Simulation summary

- InAlO₃ (R3̄c, rhombohedral): r²SCAN+D3(BJ) volume per atom 9.8 Å^3/atom
- Nb4AsP3 (Cc), Cc order with 50% unlike pairs: DFT (LDA) volume per atom 15.8 Å^3/atom
- MgZnGe₂O₆ (R3, rhombohedral): DFT-PBEsol harmonic mean of the directional hole effective masses 2.268 m₀
- Ti₂CN (R3̄m, rhombohedral), at 10 GPa: rev-vdW-DF2 volume per atom 9.4 Å^3/atom